amorphous InGaZnO_x (In/Ga/Zn molar ratio 1/3/2), H atom (neighbours Ga at 1.65 Å (which has 4 O), Zn at 2.05 Å (4 O); nearest O at 2.65 and 2.68 Å) at interstitial H (charge -1; as H on metal; nearest metals Ga at 1.6 Å, Zn at 2.0 Å, Ga at 2.6 Å, Ga at 2.9 Å and Ga at 3.0 Å) by r2SCAN (remark: such values missed their lab check, which had only other elements; a learned potential made the glass; usually not the lowest form at this charge) -> quadrupole coupling C_Q of ²H 0.053 MHz, field-gradient asymmetry η 0.14
amorphous InGaZnO_x (In/Ga/Zn molar ratio 1/2/1), H atom (of a hydroxyl; nearest O at 0.967 and 2.48 Å; its O has Zn at 1.91 Å (which has 5 O), Ga at 2.02 Å (5 O)) at interstitial H (charge -1; as a hydroxyl; nearest metals Zn at 2.3 Å, Ga at 2.4 Å, Zn at 2.9 Å, In at 2.9 Å and Ga at 3.0 Å) by LAK on r²SCAN geometries (remark: such values missed their lab check, which had only other elements; a learned potential made the glass; metals trap two of the electrons, and in HSE06 such forms are almost never as stable as charge +1; includes a lasting rearrangement of the glass) -> quadrupole coupling C_Q of ²H 0.303 MHz, field-gradient asymmetry η 0.07
amorphous indium gallium oxide with an atomic In:Ga ratio of 1:1, H atom (of a hydroxyl; nearest O at 0.985 and 1.70 Å; its O has Ga at 1.91 Å (which has 5 O), Ga at 2.03 Å (5 O), In at 2.63 Å (7 O)) at interstitial H (charge -1; as a hydroxyl; nearest metals Ga at 2.5 Å, Ga at 2.5 Å, Ga at 2.5 Å, In at 2.5 Å and Ga at 3.1 Å) by r2SCAN (remark: such values missed their lab check, which had only other elements; a learned potential made the glass; metals trap two of the electrons, and in HSE06 such forms are almost never as stable as charge +1; includes a lasting rearrangement of the glass) -> quadrupole coupling C_Q of ²H 0.226 MHz, field-gradient asymmetry η 0.07
amorphous InGaZnO_x (In/Ga/Zn molar ratio 2/1/3), H atom (neighbours Zn at 1.76 Å (which has 3 O), In at 1.79 Å (4 O); nearest O at 2.65 and 2.90 Å) at an O vacancy holding one H (charge -1; as H on metal; the missing O was bonded to 2 In and 2 Zn; nearest metals Zn at 1.9 Å, In at 1.9 Å, Zn at 2.3 Å, In at 2.6 Å and Zn at 3.7 Å) by HSE06 on r²SCAN geometries (remark: such values missed their lab check, which had only other elements; a learned potential made the glass; it may ionize in a larger cell; metals trap two of the electrons, and in HSE06 such forms are almost never as stable as charge +1) -> quadrupole coupling C_Q of ²H 0.066 MHz, field-gradient asymmetry η 0.28
amorphous InGaZnO_x (In/Ga/Zn molar ratio 2/1/1), H atom (neighbours Ga at 1.67 Å (which has 4 O), Zn at 1.78 Å (3 O); nearest O at 2.58 and 2.62 Å) at an O vacancy holding one H (charge +1; as H on metal; the missing O was bonded to 2 Ga and 1 Zn; nearest metals Ga at 1.9 Å, Zn at 1.9 Å, Ga at 2.4 Å, Ga at 2.4 Å and Ga at 3.4 Å) by r2SCAN (remark: such values missed their lab check, which had only other elements; a learned potential made the glass) -> quadrupole coupling C_Q of ²H 0.071 MHz, field-gradient asymmetry η 0.15
amorphous InGaZnO_x (In/Ga/Zn molar ratio 1/3/6), H atom (neighbours Ga at 1.53 Å (which has 3 O); nearest O at 2.72 and 2.78 Å; H at 2.01 Å) at an O vacancy holding two H (charge 0; as two H on metals; the missing O was bonded to 1 In, 1 Ga and 1 Zn; nearest metals Ga at 2.2 Å, Zn at 2.2 Å, In at 2.3 Å, Zn at 3.3 Å and Zn at 3.5 Å) by LAK on r²SCAN geometries (remark: such values missed their lab check, which had only other elements; a learned potential made the glass) -> quadrupole coupling C_Q of ²H 0.087 MHz, field-gradient asymmetry η 0.01
amorphous In-Ga-Zn oxide (In:Ga:Zn = 10:1:1), H atom (neighbours Zn at 1.61 Å (which has 3 O), Ga at 1.75 Å (4 O); nearest O at 2.40 and 2.52 Å; H at 2.07 Å) at an O vacancy holding two H (charge 0; as two H on metals; the missing O was bonded to 2 In, 1 Ga and 1 Zn; nearest metals Ga at 2.2 Å, Zn at 2.2 Å, In at 2.2 Å, In at 2.3 Å and In at 3.6 Å) by r2SCAN (remark: such values missed their lab check, which had only other elements; a learned potential made the glass) -> quadrupole coupling C_Q of ²H 0.068 MHz, field-gradient asymmetry η 0.46
a-InGaZnO₄ (low density, 5.24 g/cc), H atom (neighbours Ga at 1.59 Å (which has 3 O), Zn at 1.91 Å (3 O); nearest O at 2.64 and 2.73 Å) at an O vacancy holding one H (charge -1; as H on metal; the missing O was bonded to 2 In, 1 Ga and 1 Zn; nearest metals Zn at 1.8 Å, Ga at 1.9 Å, In at 2.0 Å, In at 2.6 Å and In at 3.8 Å) by HSE06 on r²SCAN geometries (remark: such values missed their lab check, which had only other elements; a learned potential made the glass; it may ionize in a larger cell; metals trap two of the electrons, and in HSE06 such forms are almost never as stable as charge +1) -> quadrupole coupling C_Q of ²H 0.084 MHz, field-gradient asymmetry η 0.04
amorphous Ga-Zn oxide (Ga:Zn = 5:1), H atom (of a hydroxyl; nearest O at 0.979 and 1.90 Å; its O has Ga at 1.82 Å (which has 4 O), Ga at 1.97 Å (6 O)) at interstitial H (charge +1; as a hydroxyl; nearest metals Ga at 2.3 Å, Ga at 2.4 Å, Ga at 2.5 Å, Ga at 2.5 Å and Ga at 3.1 Å) by LAK on r²SCAN geometries (remark: such values missed their lab check, which had only other elements; a learned potential made the glass) -> quadrupole coupling C_Q of ²H 0.240 MHz, field-gradient asymmetry η 0.11
amorphous InGaZnO_x (In/Ga/Zn molar ratio 3/1/1), H atom (of a hydroxyl; nearest O at 0.972 and 2.05 Å; its O has In at 2.20 Å (which has 5 O), In at 2.26 Å (5 O), In at 2.36 Å (4 O)) at an O vacancy holding two H (charge +2; as one H on metal and a hydroxyl; the missing O was bonded to 2 In and 2 Zn; nearest metals In at 2.0 Å, Zn at 2.2 Å, In at 2.4 Å, Zn at 2.7 Å and Zn at 3.1 Å) by r2SCAN (remark: such values missed their lab check, which had only other elements; a learned potential made the glass) -> quadrupole coupling C_Q of ²H 0.276 MHz, field-gradient asymmetry η 0.03
amorphous indium zinc oxide with an atomic In:Zn ratio of 5:1, H atom (of a hydroxyl; nearest O at 1.048 and 1.34 Å; its O has In at 2.17 Å (which has 6 O), In at 2.17 Å (5 O), In at 2.18 Å (5 O)) at interstitial H (charge -1; as a hydroxyl; nearest metals In at 2.7 Å, In at 2.8 Å, In at 2.8 Å, In at 2.8 Å and In at 2.9 Å) by LAK on r²SCAN geometries (remark: such values missed their lab check, which had only other elements; a learned potential made the glass; metals trap two of the electrons, and in HSE06 such forms are almost never as stable as charge +1; includes a lasting rearrangement of the glass) -> quadrupole coupling C_Q of ²H 0.106 MHz, field-gradient asymmetry η 0.01
amorphous indium zinc oxide with an atomic In:Zn ratio of 1:1, H atom (of a hydroxyl; nearest O at 0.973 and 2.19 Å; its O has In at 2.25 Å (which has 5 O), In at 2.31 Å (5 O), In at 2.50 Å (5 O)) at interstitial H (charge -1; as a hydroxyl; nearest metals In at 2.6 Å, Zn at 2.6 Å, In at 2.6 Å, Zn at 2.7 Å and In at 2.9 Å) by r2SCAN (remark: such values missed their lab check, which had only other elements; a learned potential made the glass; it may ionize in a larger cell; metals trap two of the electrons, and in HSE06 such forms are almost never as stable as charge +1) -> quadrupole coupling C_Q of ²H 0.278 MHz, field-gradient asymmetry η 0.03
glassy In₂O₃, H atom (neighbours In at 1.88 Å (which has 4 O), In at 2.17 Å (5 O); nearest O at 2.81 and 2.81 Å) at an O vacancy holding one H (charge +1; as H on metal; the missing O was bonded to 4 In; nearest metals In at 2.2 Å, In at 2.2 Å, In at 2.4 Å, In at 2.6 Å and In at 3.6 Å) by HSE06 on r²SCAN geometries (remark: such values missed their lab check, which had only other elements; a learned potential made the glass; includes a lasting rearrangement of the glass) -> quadrupole coupling C_Q of ²H 0.044 MHz, field-gradient asymmetry η 0.37
amorphous In-Zn oxide (In:Zn = 1:2), H atom (of a hydroxyl; nearest O at 0.979 and 1.86 Å; its O has Zn at 2.04 Å (which has 4 O), In at 2.17 Å (6 O), In at 2.24 Å (5 O)) at interstitial H (charge +1; as a hydroxyl; nearest metals Zn at 2.5 Å, In at 2.5 Å, In at 2.7 Å, In at 2.7 Å and In at 2.8 Å) by r2SCAN (remark: such values missed their lab check, which had only other elements; a learned potential made the glass) -> quadrupole coupling C_Q of ²H 0.245 MHz, field-gradient asymmetry η 0.02
amorphous InGaZnO_x (In/Ga/Zn molar ratio 5/1/6), H atom (neighbours In at 1.84 Å (which has 5 O), Zn at 2.21 Å (4 O); nearest O at 2.63 and 2.67 Å) at interstitial H (charge -1; as H on metal; nearest metals In at 1.8 Å, Zn at 2.2 Å, Zn at 2.5 Å, Zn at 3.2 Å and In at 3.3 Å) by LAK on r²SCAN geometries (remark: such values missed their lab check, which had only other elements; a learned potential made the glass; usually not the lowest form at this charge) -> quadrupole coupling C_Q of ²H 0.048 MHz, field-gradient asymmetry η 0.16
amorphous InGaZnO_x (In/Ga/Zn molar ratio 2/2/1), H atom (of a hydroxyl; nearest O at 0.975 and 2.08 Å; its O has Zn at 2.00 Å (which has 4 O), Ga at 2.01 Å (6 O), In at 2.31 Å (6 O)) at interstitial H (charge -1; as a hydroxyl; nearest metals Ga at 2.4 Å, In at 2.4 Å, Zn at 2.5 Å, Zn at 2.7 Å and In at 3.1 Å) by HSE06 on r²SCAN geometries (remark: such values missed their lab check, which had only other elements; a learned potential made the glass; metals trap two of the electrons, and in HSE06 such forms are almost never as stable as charge +1; includes a lasting rearrangement of the glass) -> quadrupole coupling C_Q of ²H 0.266 MHz, field-gradient asymmetry η 0.02
amorphous InGaZnO_x (In/Ga/Zn molar ratio 3/1/2), H atom (of a hydroxyl; nearest O at 0.975 and 2.06 Å; its O has Ga at 1.94 Å (which has 5 O), In at 2.26 Å (7 O)) at interstitial H (charge -1; as a hydroxyl; nearest metals Ga at 2.4 Å, In at 2.6 Å, Zn at 2.7 Å, In at 2.7 Å and In at 2.9 Å) by r2SCAN (remark: such values missed their lab check, which had only other elements; a learned potential made the glass; metals trap two of the electrons, and in HSE06 such forms are almost never as stable as charge +1; includes a lasting rearrangement of the glass) -> quadrupole coupling C_Q of ²H 0.264 MHz, field-gradient asymmetry η 0.07
amorphous InGaZnO_x (In/Ga/Zn molar ratio 2/1/2), H atom (of a hydroxyl; nearest O at 0.990 and 1.74 Å; its O has Zn at 2.03 Å (which has 5 O), In at 2.10 Å (5 O), Zn at 2.32 Å (6 O)) at an O vacancy holding two H (charge +2; as one H on metal and a hydroxyl; the missing O was bonded to 3 In and 1 Ga; nearest metals Ga at 1.8 Å, In at 2.3 Å, In at 2.5 Å, In at 2.5 Å and Ga at 3.6 Å) by r2SCAN (remark: such values missed their lab check, which had only other elements; a learned potential made the glass) -> quadrupole coupling C_Q of ²H 0.215 MHz, field-gradient asymmetry η 0.05
amorphous InGaZnO_x (In/Ga/Zn molar ratio 4/1/1), H atom (of a hydroxyl; nearest O at 0.980 and 2.68 Å; its O has In at 2.18 Å (which has 6 O), In at 2.21 Å (6 O)) at interstitial H (charge -1; as a hydroxyl; nearest metals In at 2.3 Å, Zn at 2.4 Å, In at 2.6 Å, In at 2.7 Å and In at 3.4 Å) by LAK on r²SCAN geometries (remark: such values missed their lab check, which had only other elements; a learned potential made the glass; it may ionize in a larger cell; metals trap two of the electrons, and in HSE06 such forms are almost never as stable as charge +1; includes a lasting rearrangement of the glass) -> quadrupole coupling C_Q of ²H 0.256 MHz, field-gradient asymmetry η 0.04
amorphous InGaZnO_x (In/Ga/Zn molar ratio 3/2/1), H atom (of a hydroxyl; nearest O at 0.972 and 2.40 Å; its O has Ga at 1.85 Å (which has 4 O), Zn at 2.18 Å (5 O)) at interstitial H (charge +1; as a hydroxyl; nearest metals Ga at 2.4 Å, Zn at 2.5 Å, Ga at 3.1 Å, In at 3.2 Å and Zn at 3.7 Å) by LAK on r²SCAN geometries (remark: such values missed their lab check, which had only other elements; a learned potential made the glass) -> quadrupole coupling C_Q of ²H 0.284 MHz, field-gradient asymmetry η 0.06
amorphous InGaZnO_x (In/Ga/Zn molar ratio 1/1/2), H atom (of a hydroxyl; nearest O at 0.969 and 2.38 Å; its O has Zn at 1.99 Å (which has 4 O), Zn at 2.19 Å (5 O), In at 2.28 Å (6 O)) at interstitial H (charge -1; as a hydroxyl; nearest metals Zn at 2.4 Å, Zn at 2.5 Å, In at 2.7 Å, Zn at 2.8 Å and Zn at 3.3 Å) by HSE06 on r²SCAN geometries (remark: such values missed their lab check, which had only other elements; a learned potential made the glass; metals trap two of the electrons, and in HSE06 such forms are almost never as stable as charge +1; includes a lasting rearrangement of the glass) -> quadrupole coupling C_Q of ²H 0.294 MHz, field-gradient asymmetry η 0.06
amorphous gallium zinc oxide with an atomic Ga:Zn ratio of 1:2, H atom (of a hydroxyl; nearest O at 1.020 and 1.59 Å; its O has Ga at 1.87 Å (which has 3 O), Zn at 2.03 Å (4 O), Zn at 2.15 Å (4 O)) at an O vacancy holding two H (charge +2; as one H on metal and a hydroxyl; the missing O was bonded to 2 Ga and 1 Zn; nearest metals Ga at 1.8 Å, Ga at 1.9 Å, Zn at 2.3 Å, Zn at 2.7 Å and Zn at 3.6 Å) by HSE06 on r²SCAN geometries (remark: such values missed their lab check, which had only other elements; a learned potential made the glass) -> quadrupole coupling C_Q of ²H 0.152 MHz, field-gradient asymmetry η 0.09
amorphous InGaZnO_x (In/Ga/Zn molar ratio 4/2/3), H atom (neighbours Zn at 1.70 Å (which has 4 O), Zn at 1.71 Å (3 O); nearest O at 2.77 and 2.99 Å) at an O vacancy holding one H (charge +1; as H on metal; the missing O was bonded to 1 In, 1 Ga and 2 Zn; nearest metals Zn at 1.9 Å, Zn at 2.0 Å, Ga at 2.9 Å, Ga at 3.0 Å and In at 3.7 Å) by LAK on r²SCAN geometries (remark: such values missed their lab check, which had only other elements; a learned potential made the glass; includes a lasting rearrangement of the glass) -> quadrupole coupling C_Q of ²H -0.040 MHz, field-gradient asymmetry η 0.72